Calculated properties

WMoO4, sheet by DFT (PBE) => E_vac − E_VBM 6.54 eV